Computed values

Q: What does r2SCAN+rVV10 give for tetragonal As$_{2}$O$_{5}$(201)?
A: The specific surface energy is 1.00 J m⁻².

Task: estimate the RPBE result for the (10-14) surface of NpHfC2 (neptunium hafnium carbide) [R-3m].
Answer: RPBE E$_{ads}$(N$_{2}$, molecular) -0.15 eV